Simulation summary

Within r2SCAN+U, FeVO3 [Pna2_1] is found to have a density of 4.81 g/cm3 and an energy relative to the most stable decomposition products of 29 meV per atom.